Computed values

Calculations on Ti on Hf's site next to interstitial H in HfO2 in Pca21 (charge -2, C1 symmetry) with HSE06 at r²SCAN's lattice yield a mean distance from H to 2 Hf neighbours (for the defect's H) of 1.954 Å.